HSE06 (partly with r²SCAN force constants) + T-matrix and Boltzmann transport run on alpha-GaN, cobalt substituting for gallium (Co_Ga), charge state -1, 3 unpaired electrons, free-carrier scattering neglected, defect concentration 1 × 10²⁰ cm⁻³ (remark: the same calculation in r2SCAN missed its lab check on dopants that give free carriers; leaves out scattering by the defect's spin or reorientation) finished: mean phonon-defect scattering rate from the mass change alone (1 THz) = 0.0010 ns⁻¹, mean phonon-defect scattering rate from the mass change alone (1.5 THz) = 0.0054 ns⁻¹, mean phonon-defect scattering rate from the mass change alone (2 THz) = 0.018 ns⁻¹, mean phonon-defect scattering rate from the mass change alone (3 THz) = 0.10 ns⁻¹, mean phonon-defect scattering rate from the mass change alone (4 THz) = 0.50 ns⁻¹, mean phonon-defect scattering rate from the mass change alone (6 THz) = 3.7 ns⁻¹
r²SCAN + T-matrix and Boltzmann transport run on C (Fd-3m), substitutional hydrogen (H_C), q = 0, 1 unpaired e⁻, off-site H, n_def = 1 × 10²⁰ cm⁻³ (remark: this method missed its lab check; leaves out scattering by the defect's spin or reorientation) finished: mean phonon-defect scattering rate from the mass change alone (4 THz) = 0.034 ns⁻¹, mean phonon-defect scattering rate from the mass change alone (6 THz) = 0.17 ns⁻¹, mean phonon-defect scattering rate from the mass change alone (8 THz) = 0.51 ns⁻¹, mean phonon-defect scattering rate from the mass change alone (12 THz) = 2.4 ns⁻¹, mean phonon-defect scattering rate from the mass change alone (16 THz) = 8.1 ns⁻¹, mean phonon-defect scattering rate from the mass change alone (24 THz) = 37 ns⁻¹
PBEsol (partly with r²SCAN force constants) + T-matrix and Boltzmann transport run on MgO (Fm-3m), Sn on Mg's site, neutral, 1e20 defects/cm³ (remark: the same calculation in r2SCAN missed its lab check) finished: mean phonon-defect scattering rate from the mass change alone (2 THz) = 2.5 ns⁻¹, mean phonon-defect scattering rate from the mass change alone (3 THz) = 34 ns⁻¹, mean phonon-defect scattering rate from the mass change alone (4 THz) = 380 ns⁻¹, mean phonon-defect scattering rate from the mass change alone (6 THz) = 64 ns⁻¹, mean phonon-defect scattering rate from the mass change alone (8 THz) = 26 ns⁻¹, mean phonon-defect scattering rate from the mass change alone (12 THz) = 20 ns⁻¹
HSE06 (partly with r²SCAN force constants) + T-matrix and Boltzmann transport run on zinc-blende GaAs (F-43m), beryllium substituting for gallium (Be_Ga), [defect] = 1×10²⁰ cm⁻³, q = -1, ignoring scattering from mobile carriers (remark: the same calculation in r2SCAN missed its lab check on dopants that give free carriers) finished: mean phonon-defect scattering rate from the mass change alone (0.5 THz) = 0.0077 ns⁻¹, mean phonon-defect scattering rate from the mass change alone (1 THz) = 0.13 ns⁻¹, mean phonon-defect scattering rate from the mass change alone (1.5 THz) = 0.80 ns⁻¹, mean phonon-defect scattering rate from the mass change alone (2 THz) = 4.3 ns⁻¹, mean phonon-defect scattering rate from the mass change alone (3 THz) = 37 ns⁻¹, mean phonon-defect scattering rate from the mass change alone (4 THz) = 17 ns⁻¹
r²SCAN + T-matrix and Boltzmann transport run on zinc-blende GaP, carbon substituting for phosphorus (C_P), [defect] = 1×10²⁰ cm⁻³, q = -1, ignoring scattering from mobile carriers (remark: this method missed its lab check on dopants that give free carriers) finished: mean phonon-defect scattering rate from the mass change alone (0.5 THz) = 0.00066 ns⁻¹, mean phonon-defect scattering rate from the mass change alone (1 THz) = 0.011 ns⁻¹, mean phonon-defect scattering rate from the mass change alone (1.5 THz) = 0.062 ns⁻¹, mean phonon-defect scattering rate from the mass change alone (2 THz) = 0.23 ns⁻¹, mean phonon-defect scattering rate from the mass change alone (3 THz) = 2.2 ns⁻¹
HSE06 (partly with r²SCAN force constants) + T-matrix and Boltzmann transport run on wurtzite BeO (P63mc), Cr on Be's site, charge -1, 5 unpaired electrons, no free-carrier scattering, 1e20 defects/cm³ (remark: the same calculation in r2SCAN missed its lab check on dopants that give free carriers; leaves out scattering by the defect's spin or reorientation) finished: mean phonon-defect scattering rate from the mass change alone (3 THz) = 1.5 ns⁻¹, mean phonon-defect scattering rate from the mass change alone (4 THz) = 6.9 ns⁻¹, mean phonon-defect scattering rate from the mass change alone (6 THz) = 130 ns⁻¹, mean phonon-defect scattering rate from the mass change alone (8 THz) = 180 ns⁻¹, mean phonon-defect scattering rate from the mass change alone (12 THz) = 53 ns⁻¹, mean phonon-defect scattering rate from the mass change alone (16 THz) = 77 ns⁻¹
r²SCAN + T-matrix and Boltzmann transport run on wurtzite InN, phosphorus substituting for nitrogen (P_N), electrically neutral, 1x10^20 defects/cc (remark: this method missed its lab check) finished: mean phonon-defect scattering rate from the mass change alone (0.5 THz) = 0.00044 ns⁻¹, mean phonon-defect scattering rate from the mass change alone (1 THz) = 0.0069 ns⁻¹, mean phonon-defect scattering rate from the mass change alone (1.5 THz) = 0.035 ns⁻¹, mean phonon-defect scattering rate from the mass change alone (2 THz) = 0.12 ns⁻¹, mean phonon-defect scattering rate from the mass change alone (3 THz) = 0.74 ns⁻¹, mean phonon-defect scattering rate from the mass change alone (4 THz) = 0.48 ns⁻¹
r²SCAN + T-matrix and Boltzmann transport run on zinc-blende AlP, arsenic substituting for aluminum (As_Al), [defect] = 1×10²⁰ cm⁻³, q = +2, ignoring scattering from mobile carriers (remark: this method missed its lab check on dopants that give free carriers) finished: mean phonon-defect scattering rate from the mass change alone (1 THz) = 0.12 ns⁻¹, mean phonon-defect scattering rate from the mass change alone (1.5 THz) = 0.77 ns⁻¹, mean phonon-defect scattering rate from the mass change alone (2 THz) = 3.7 ns⁻¹, mean phonon-defect scattering rate from the mass change alone (3 THz) = 78 ns⁻¹, mean phonon-defect scattering rate from the mass change alone (4 THz) = 72 ns⁻¹, mean phonon-defect scattering rate from the mass change alone (6 THz) = 40 ns⁻¹
r²SCAN + T-matrix and Boltzmann transport run on diamond cubic Si (Fd-3m), Co on Si's site, charge -1, no free-carrier scattering, 1e20 defects/cm³ (remark: this method missed its lab check on dopants that give free carriers; rough, as its electronic state depends on the k-points; its structure depends on the supercell's size) finished: mean phonon-defect scattering rate from the mass change alone (1 THz) = 0.034 ns⁻¹, mean phonon-defect scattering rate from the mass change alone (1.5 THz) = 0.20 ns⁻¹, mean phonon-defect scattering rate from the mass change alone (2 THz) = 0.78 ns⁻¹, mean phonon-defect scattering rate from the mass change alone (3 THz) = 11 ns⁻¹, mean phonon-defect scattering rate from the mass change alone (4 THz) = 51 ns⁻¹, mean phonon-defect scattering rate from the mass change alone (6 THz) = 27 ns⁻¹
r²SCAN + T-matrix and Boltzmann transport run on 4H-SiC, erbium substituting for silicon (Er_Si), 4H phase, silicon k position, q = -1, 1×10²⁶ defects/m³, no scattering by free electrons or holes (remark: this method missed its lab check on dopants that give free carriers) finished: mean phonon-defect scattering rate from the mass change alone (2 THz) = 2.6 ns⁻¹, mean phonon-defect scattering rate from the mass change alone (3 THz) = 27 ns⁻¹, mean phonon-defect scattering rate from the mass change alone (4 THz) = 360 ns⁻¹, mean phonon-defect scattering rate from the mass change alone (6 THz) = 160 ns⁻¹, mean phonon-defect scattering rate from the mass change alone (8 THz) = 64 ns⁻¹, mean phonon-defect scattering rate from the mass change alone (12 THz) = 66 ns⁻¹
r²SCAN + T-matrix and Boltzmann transport run on zinc-blende GeSi (F-43m), Pt on Ge's site, ordered model, neutral, 1e20 defects/cm³ (remark: this method missed its lab check; rough, as its electronic state depends on the k-points; the real, disordered material conducts heat much less well; rough, as an atom is too loosely held to be harmonic) finished: mean phonon-defect scattering rate from the mass change alone (0.5 THz) = 0.029 ns⁻¹, mean phonon-defect scattering rate from the mass change alone (1 THz) = 0.62 ns⁻¹, mean phonon-defect scattering rate from the mass change alone (1.5 THz) = 5.9 ns⁻¹, mean phonon-defect scattering rate from the mass change alone (2 THz) = 78 ns⁻¹, mean phonon-defect scattering rate from the mass change alone (3 THz) = 56 ns⁻¹, mean phonon-defect scattering rate from the mass change alone (4 THz) = 38 ns⁻¹
HSE06 (partly with r²SCAN force constants) + T-matrix and Boltzmann transport run on ZnInGaO4 (R3m), Sb on Zn's site, ordered model, charge +3, no free-carrier scattering, 1e20 defects/cm³ (remark: the same calculation in r2SCAN missed its lab check on dopants that give free carriers; the real, disordered material conducts heat much less well) finished: mean phonon-defect scattering rate from the mass change alone (0.5 THz) = 0.0037 ns⁻¹, mean phonon-defect scattering rate from the mass change alone (1 THz) = 0.068 ns⁻¹, mean phonon-defect scattering rate from the mass change alone (1.5 THz) = 0.45 ns⁻¹, mean phonon-defect scattering rate from the mass change alone (2 THz) = 2.6 ns⁻¹, mean phonon-defect scattering rate from the mass change alone (3 THz) = 25 ns⁻¹, mean phonon-defect scattering rate from the mass change alone (4 THz) = 40 ns⁻¹
r²SCAN + T-matrix and Boltzmann transport run on β-Ga2O3, phosphorus substituting for oxygen (P_O), threefold-coordinated O site with two tetrahedral Ga neighbors, -1 charge state, P displaced off-site, free-carrier scattering neglected, defect concentration 1×10²⁰ cm⁻³ (remark: this method missed its lab check on dopants that give free carriers) finished: mean phonon-defect scattering rate from the mass change alone (1.5 THz) = 0.018 ns⁻¹, mean phonon-defect scattering rate from the mass change alone (2 THz) = 0.065 ns⁻¹, mean phonon-defect scattering rate from the mass change alone (3 THz) = 0.35 ns⁻¹, mean phonon-defect scattering rate from the mass change alone (4 THz) = 1.4 ns⁻¹, mean phonon-defect scattering rate from the mass change alone (6 THz) = 14 ns⁻¹
HSE06 (partly with r²SCAN force constants) + T-matrix and Boltzmann transport run on tetragonal rutile SnO2, calcium substituting for tin (Ca_Sn), [defect] = 1×10²⁰ cm⁻³, q = -2, ignoring scattering from mobile carriers (remark: the same calculation in r2SCAN missed its lab check on dopants that give free carriers) finished: mean phonon-defect scattering rate from the mass change alone (1.5 THz) = 0.32 ns⁻¹, mean phonon-defect scattering rate from the mass change alone (2 THz) = 1.0 ns⁻¹, mean phonon-defect scattering rate from the mass change alone (3 THz) = 6.0 ns⁻¹, mean phonon-defect scattering rate from the mass change alone (4 THz) = 24 ns⁻¹, mean phonon-defect scattering rate from the mass change alone (6 THz) = 53 ns⁻¹, mean phonon-defect scattering rate from the mass change alone (8 THz) = 33 ns⁻¹
r²SCAN + T-matrix and Boltzmann transport run on zinc-blende InAs, tellurium substituting for arsenic (Te_As), [defect] = 1×10²⁰ cm⁻³, q = +1, ignoring scattering from mobile carriers (remark: this method missed its lab check on dopants that give free carriers; the host's gap nearly or wholly closes in this functional) finished: mean phonon-defect scattering rate from the mass change alone (0.5 THz) = 0.014 ns⁻¹, mean phonon-defect scattering rate from the mass change alone (1 THz) = 0.45 ns⁻¹, mean phonon-defect scattering rate from the mass change alone (1.5 THz) = 6.2 ns⁻¹, mean phonon-defect scattering rate from the mass change alone (2 THz) = 2.7 ns⁻¹
PBEsol (partly with r²SCAN force constants) + T-matrix and Boltzmann transport run on zinc-blende BP (F-43m), Ge on P's site, charge -1, no free-carrier scattering, 1e20 defects/cm³ (remark: the same calculation in r2SCAN missed its lab check on dopants that give free carriers) finished: mean phonon-defect scattering rate from the mass change alone (1.5 THz) = 0.075 ns⁻¹, mean phonon-defect scattering rate from the mass change alone (2 THz) = 0.26 ns⁻¹, mean phonon-defect scattering rate from the mass change alone (3 THz) = 1.8 ns⁻¹, mean phonon-defect scattering rate from the mass change alone (4 THz) = 9.3 ns⁻¹, mean phonon-defect scattering rate from the mass change alone (6 THz) = 150 ns⁻¹, mean phonon-defect scattering rate from the mass change alone (8 THz) = 72 ns⁻¹